{"compound": "Li6PO5I", "space_group": "F-43m", "system": "on the lattice of Li6PO5Br", "method": "r2SCAN", "calculated direct gap Eg,dir [eV]": 6.536}